Calculated properties

Compound  Symmetry  Theory  Result
Na2Cu(SeO4)2  P-1  r2SCAN  theoretical E$_g$ (direct) 2.32 eV
NaSrAs  Pnma  HSE06  theoretical E$_g$ (direct) 1.70 eV; theoretical fundamental gap including spin–orbit effects 1.64 eV